DFT results

* fluorine-on-oxygen substitutional defect in amorphous indium-gallium-zinc oxide (In:Ga:Zn molar ratio of 1:3:2), O site with d(O–Ga) = 1.89 Å and d(O–Zn) = 1.99, 1.99, 2.00 Å in the defect-free cell: r²SCAN (remark: a learned potential made the glass; not checked against measurements; one site in one model) reaction energy of filling the O vacancy (negative if favourable) (from ½F2, charge 0 when empty and +1 when filled, Fermi level at the conduction band minimum) -4.82 eV, reaction energy of filling the O vacancy (negative if favourable) (from ½F2, charge +2 when empty and +1 when filled, Fermi level at the conduction band minimum) -3.87 eV
* nitrogen-on-oxygen substitutional defect in amorphous indium-gallium-zinc oxide (In:Ga:Zn molar ratio of 3:1:1), site-averaged: HSE06 (relaxed in HSE06) (remark: a learned potential made the glass; not checked against measurements, and a related check on crystals missed; the sites that gave a value needn't be typical) reaction energy of filling the O vacancy (negative if favourable) (from ½N2, charge +2 when empty and -1 when filled, Fermi level at the conduction band minimum) 1.26 eV
* one N atom replacing one O atom in a-InGaZnO4 at a reduced density of 5.53 g/cm³, O site originally coordinated by four In atoms at 2.13, 2.16, 2.22 and 2.34 Å: HSE06 (remark: a learned potential made the glass; not checked against measurements, and a related check on crystals missed; one site in one model) reaction energy of filling the O vacancy (negative if favourable) (from ½N2, charge 0 when empty and -1 when filled, Fermi level at the conduction band minimum) 0.39 eV, reaction energy of filling the O vacancy (negative if favourable) (from ½N2, charge +2 when empty and -1 when filled, Fermi level at the conduction band minimum) -0.85 eV
* substitutional fluorine impurity (F_O) in an amorphous oxide of In and Zn in the atomic ratio 1:1, O site, original bond lengths Zn–O 1.96 Å, In–O 2.09 Å, In–O 2.14 Å, Zn–O 2.22 Å: HSE06 (relaxed in HSE06) (remark: a learned potential made the glass; not checked against measurements; one site in one model) reaction energy of filling the O vacancy (negative if favourable) (from ½F2, charge 0 when empty and +1 when filled, Fermi level at the conduction band minimum) -4.77 eV, reaction energy of filling the O vacancy (negative if favourable) (from ½F2, charge +2 when empty and +1 when filled, Fermi level at the conduction band minimum) -4.10 eV
* fluorine-on-oxygen substitutional defect in amorphous indium-gallium-zinc oxide (In:Ga:Zn molar ratio of 1:4:1), 3-fold O site, pre-defect distances 1.83/1.87 Å to Ga and 2.25 Å to In: HSE06 (relaxed in HSE06) (remark: a learned potential made the glass; not checked against measurements; one site in one model) reaction energy of filling the O vacancy (negative if favourable) (from ½F2, charge 0 when empty and +1 when filled, Fermi level at the conduction band minimum) -4.19 eV, reaction energy of filling the O vacancy (negative if favourable) (from ½F2, charge +2 when empty and +1 when filled, Fermi level at the conduction band minimum) -5.12 eV
* substitutional fluorine impurity (F_O) in an amorphous oxide of In and Zn in the atomic ratio 2:1, 3-fold O site, pre-defect bonds to In of 2.09/2.09/2.12 Å: r²SCAN (remark: a learned potential made the glass; not checked against measurements; one site in one model) reaction energy of filling the O vacancy (negative if favourable) (from ½F2, charge 0 when empty and +1 when filled, Fermi level at the conduction band minimum) -4.88 eV, reaction energy of filling the O vacancy (negative if favourable) (from ½F2, charge +2 when empty and +1 when filled, Fermi level at the conduction band minimum) -3.51 eV
* F on O's site in amorphous In-Zn oxide (In:Zn = 1:2), at an O site originally bonded to Zn at 1.96 Å, Zn at 2.03 Å, In at 2.06 Å, In at 2.46 Å: HSE06 (remark: a learned potential made the glass; not checked against measurements; one site in one model) reaction energy of filling the O vacancy (negative if favourable) (from ½F2, charge 0 when empty and +1 when filled, Fermi level at the conduction band minimum) -3.91 eV, reaction energy of filling the O vacancy (negative if favourable) (from ½F2, charge +2 when empty and +1 when filled, Fermi level at the conduction band minimum) -5.83 eV
* fluorine-on-oxygen substitutional defect in amorphous indium-gallium-zinc oxide (In:Ga:Zn molar ratio of 3:2:1), O site originally coordinated by Ga (1.84 Å) and two In (2.08 and 2.11 Å): HSE06 (remark: a learned potential made the glass; not checked against measurements; one site in one model) reaction energy of filling the O vacancy (negative if favourable) (from ½F2, charge 0 when empty and +1 when filled, Fermi level at the conduction band minimum) -4.56 eV, reaction energy of filling the O vacancy (negative if favourable) (from ½F2, charge +2 when empty and +1 when filled, Fermi level at the conduction band minimum) -3.93 eV
* N on O's site in amorphous In-Zn oxide (In:Zn = 1:3), at an O site originally bonded to Zn at 1.95 Å, Zn at 2.00 Å, Zn at 2.03 Å, In at 2.05 Å: HSE06 (remark: a learned potential made the glass; not checked against measurements, and a related check on crystals missed; one site in one model) reaction energy of filling the O vacancy (negative if favourable) (from ½N2, charge 0 when empty and -1 when filled, Fermi level at the conduction band minimum) 0.79 eV, reaction energy of filling the O vacancy (negative if favourable) (from ½N2, charge +2 when empty and -1 when filled, Fermi level at the conduction band minimum) 0.35 eV
* substitutional chlorine impurity (Cl_O) in an amorphous oxide of In and Ga in the atomic ratio 3:1, site-averaged: HSE06 (remark: a learned potential made the glass; not checked against measurements) reaction energy of filling the O vacancy (negative if favourable) (from ½Cl2, charge +2 when empty and +1 when filled, Fermi level at the conduction band minimum) -0.89 eV
* fluorine-on-oxygen substitutional defect in amorphous indium-gallium-zinc oxide (In:Ga:Zn molar ratio of 10:1:1), site-averaged: HSE06 (relaxed in HSE06) (remark: a learned potential made the glass; not checked against measurements; the sites that gave a value needn't be typical) reaction energy of filling the O vacancy (negative if favourable) (from ½F2, charge 0 when empty and +1 when filled, Fermi level at the conduction band minimum) -4.60 eV
* fluorine-on-oxygen substitutional defect in amorphous indium-gallium-zinc oxide (In:Ga:Zn molar ratio of 4:2:3), O site with d(O–Zn) = 2.08 Å and d(O–In) = 2.11, 2.18, 2.21 Å in the defect-free cell: HSE06 (remark: a learned potential made the glass; not checked against measurements; one site in one model) reaction energy of filling the O vacancy (negative if favourable) (from ½F2, charge 0 when empty and +1 when filled, Fermi level at the conduction band minimum) -4.72 eV, reaction energy of filling the O vacancy (negative if favourable) (from ½F2, charge +2 when empty and +1 when filled, Fermi level at the conduction band minimum) -4.57 eV
* fluorine-on-oxygen substitutional defect in amorphous indium-gallium-zinc oxide (In:Ga:Zn molar ratio of 1:1:2), 3-fold O site, pre-defect distances 1.92/1.95 Å to Zn and 2.11 Å to In: HSE06 (relaxed in HSE06) (remark: a learned potential made the glass; not checked against measurements; one site in one model) reaction energy of filling the O vacancy (negative if favourable) (from ½F2, charge 0 when empty and +1 when filled, Fermi level at the conduction band minimum) -4.06 eV, reaction energy of filling the O vacancy (negative if favourable) (from ½F2, charge +2 when empty and +1 when filled, Fermi level at the conduction band minimum) -4.40 eV
* single N-for-O substitution in amorphous-phase In2O3, 3-fold O site, pre-defect bonds to In of 2.09/2.14/2.17 Å: DD-PBE0 (remark: a learned potential made the glass; not checked against measurements, and a related check on crystals missed; one site in one model) reaction energy of filling the O vacancy (negative if favourable) (from ½N2, charge +2 when empty and -1 when filled, Fermi level at the conduction band minimum) 2.39 eV
* chlorine-on-oxygen substitutional defect in amorphous indium-gallium-zinc oxide (In:Ga:Zn molar ratio of 2:1:1), 3-fold O site, pre-defect distances 1.83/1.84 Å to Ga and 2.03 Å to Zn: HSE06 (remark: a learned potential made the glass; not checked against measurements; one site in one model) reaction energy of filling the O vacancy (negative if favourable) (from ½Cl2, charge 0 when empty and +1 when filled, Fermi level at the conduction band minimum) -1.47 eV, reaction energy of filling the O vacancy (negative if favourable) (from ½Cl2, charge +2 when empty and +1 when filled, Fermi level at the conduction band minimum) -0.69 eV
* nitrogen-on-oxygen substitutional defect in amorphous indium-gallium-zinc oxide (In:Ga:Zn molar ratio of 1:2:1), fourfold O site in the pristine host, with Zn at 1.99 Å, In at 2.16 and 2.23 Å, and Ga at 2.18 Å: DD-PBE0 (remark: a learned potential made the glass; not checked against measurements, and a related check on crystals missed; one site in one model) reaction energy of filling the O vacancy (negative if favourable) (from ½N2, charge 0 when empty and -1 when filled, Fermi level at the conduction band minimum) -0.09 eV, reaction energy of filling the O vacancy (negative if favourable) (from ½N2, charge +2 when empty and -1 when filled, Fermi level at the conduction band minimum) -1.74 eV
* substitutional fluorine impurity (F_O) in an amorphous oxide of In and Ga in the atomic ratio 1:1, site-averaged: DD-PBE0 (remark: a learned potential made the glass; not checked against measurements; the sites that gave a value needn't be typical) reaction energy of filling the O vacancy (negative if favourable) (from ½F2, charge 0 when empty and +1 when filled, Fermi level at the conduction band minimum) -3.95 eV, reaction energy of filling the O vacancy (negative if favourable) (from ½F2, charge +2 when empty and +1 when filled, Fermi level at the conduction band minimum) -4.87 eV
* nitrogen-on-oxygen substitutional defect in amorphous indium-gallium-zinc oxide (In:Ga:Zn molar ratio of 5:1:6), at an O site with original bond lengths of 1.94, 1.97 and 2.03 Å (Zn–O) and 2.10 Å (In–O): r²SCAN (remark: a learned potential made the glass; not checked against measurements, and a related check on crystals missed; one site in one model; in a larger cell the conduction band may take its electrons) reaction energy of filling the O vacancy (negative if favourable) (from ½N2, charge 0 when empty and -1 when filled, Fermi level at the conduction band minimum) 1.20 eV, reaction energy of filling the O vacancy (negative if favourable) (from ½N2, charge +2 when empty and -1 when filled, Fermi level at the conduction band minimum) 2.27 eV
* fluorine-on-oxygen substitutional defect in amorphous indium-gallium-zinc oxide (In:Ga:Zn molar ratio of 1:3:6), four-coordinate oxygen site, bonds of 2.12, 2.29 and 2.41 Å to In and 2.15 Å to Zn before the defect is introduced: DD-PBE0 (remark: a learned potential made the glass; not checked against measurements; one site in one model) reaction energy of filling the O vacancy (negative if favourable) (from ½F2, charge 0 when empty and +1 when filled, Fermi level at the conduction band minimum) -3.96 eV, reaction energy of filling the O vacancy (negative if favourable) (from ½F2, charge +2 when empty and +1 when filled, Fermi level at the conduction band minimum) -4.79 eV
* nitrogen-on-oxygen substitutional defect in amorphous indium-gallium-zinc oxide (In:Ga:Zn molar ratio of 1:1:4), O site originally coordinated by four Zn atoms at 1.99, 2.03, 2.04 and 2.09 Å: r²SCAN (remark: a learned potential made the glass; not checked against measurements, and a related check on crystals missed; one site in one model) reaction energy of filling the O vacancy (negative if favourable) (from ½N2, charge 0 when empty and -1 when filled, Fermi level at the conduction band minimum) -0.18 eV, reaction energy of filling the O vacancy (negative if favourable) (from ½N2, charge +2 when empty and -1 when filled, Fermi level at the conduction band minimum) -0.02 eV
* substitutional nitrogen impurity (N_O) in an amorphous oxide of Ga and Zn in the atomic ratio 5:1, 3-fold O site, pre-defect bonds to Ga of 1.84/1.92/1.96 Å: HSE06 (relaxed in HSE06) (remark: a learned potential made the glass; not checked against measurements, and a related check on crystals missed; one site in one model) reaction energy of filling the O vacancy (negative if favourable) (from ½N2, charge 0 when empty and -1 when filled, Fermi level at the conduction band minimum) -1.03 eV, reaction energy of filling the O vacancy (negative if favourable) (from ½N2, charge +2 when empty and -1 when filled, Fermi level at the conduction band minimum) -1.37 eV
* fluorine-on-oxygen substitutional defect in amorphous indium-gallium-zinc oxide (In:Ga:Zn molar ratio of 2:3:1), on a fourfold-coordinated O site with Ga (1.94, 2.06 Å) and In (2.23, 2.37 Å) neighbors in the defect-free host: r²SCAN (remark: a learned potential made the glass; not checked against measurements; one site in one model) reaction energy of filling the O vacancy (negative if favourable) (from ½F2, charge 0 when empty and +1 when filled, Fermi level at the conduction band minimum) -5.15 eV, reaction energy of filling the O vacancy (negative if favourable) (from ½F2, charge +2 when empty and +1 when filled, Fermi level at the conduction band minimum) -4.70 eV
* single F-for-O substitution in amorphous-phase Ga2O3, O site originally coordinated by four Ga atoms at 1.86, 1.94, 2.05 and 2.08 Å: r²SCAN (remark: a learned potential made the glass; not checked against measurements; one site in one model; a lower form of another sort isn't counted) reaction energy of filling the O vacancy (negative if favourable) (from ½F2, charge 0 when empty and +1 when filled, Fermi level at the conduction band minimum) -3.65 eV, reaction energy of filling the O vacancy (negative if favourable) (from ½F2, charge +2 when empty and +1 when filled, Fermi level at the conduction band minimum) -4.47 eV
* nitrogen-on-oxygen substitutional defect in amorphous indium-gallium-zinc oxide (In:Ga:Zn molar ratio of 2:1:3), former O site (originally 3 × In at 2.10/2.10/2.26 Å, 1 × Zn at 2.17 Å): HISS (remark: a learned potential made the glass; not checked against measurements, and a related check on crystals missed; one site in one model) reaction energy of filling the O vacancy (negative if favourable) (from ½N2, charge 0 when empty and -1 when filled, Fermi level at the conduction band minimum) 0.00 eV, reaction energy of filling the O vacancy (negative if favourable) (from ½N2, charge +2 when empty and -1 when filled, Fermi level at the conduction band minimum) 0.36 eV
* substitutional nitrogen impurity (N_O) in an amorphous oxide of Ga and Zn in the atomic ratio 1:2, O site with d(O–Ga) = 1.85 Å and d(O–Zn) = 1.97, 2.02, 2.12 Å in the defect-free cell: HSE06 (relaxed in HSE06) (remark: a learned potential made the glass; not checked against measurements, and a related check on crystals missed; one site in one model) reaction energy of filling the O vacancy (negative if favourable) (from ½N2, charge 0 when empty and -1 when filled, Fermi level at the conduction band minimum) 0.36 eV, reaction energy of filling the O vacancy (negative if favourable) (from ½N2, charge +2 when empty and -1 when filled, Fermi level at the conduction band minimum) -0.29 eV
* Cl on O's site in amorphous In-Ga-Zn oxide (In:Ga:Zn = 2:1:2), at an O site originally bonded to Zn at 1.98 Å, In at 2.08 Å, In at 2.09 Å: r²SCAN (remark: a learned potential made the glass; not checked against measurements; one site in one model) reaction energy of filling the O vacancy (negative if favourable) (from ½Cl2, charge 0 when empty and +1 when filled, Fermi level at the conduction band minimum) -2.50 eV, reaction energy of filling the O vacancy (negative if favourable) (from ½Cl2, charge +2 when empty and +1 when filled, Fermi level at the conduction band minimum) -1.79 eV
* nitrogen-on-oxygen substitutional defect in amorphous indium-gallium-zinc oxide (In:Ga:Zn molar ratio of 5:1:3), O site with bonds of 1.92 Å to Ga, 2.14 Å to Zn, and 2.26 and 2.28 Å to In before substitution: HSE06 (relaxed in HSE06) (remark: a learned potential made the glass; not checked against measurements, and a related check on crystals missed; one site in one model) reaction energy of filling the O vacancy (negative if favourable) (from ½N2, charge 0 when empty and -1 when filled, Fermi level at the conduction band minimum) -0.56 eV